Computed values

Ca3CdO4 (calcium cadmium oxide) (space group Pmmm) was studied in r²SCAN+D3(BJ)-ATM, where its atomic volume equals 13.4 A^3/atom. Within HSE06+D3(BJ), SnInPSe (space group P3m1) is found to have a theoretical electronic band gap of 0.72 eV. chalcopyrite magnesium silicon nitride (under uniaxial strain of +3% in the [110] direction) was studied in GAM, where its atomic volume equals 10.8 A^3/atom. Tl2Ti2O7 (thallium titanium oxide) (space group C2/m) was studied in HSE06, where its theoretical electronic band gap equals 3.17 eV.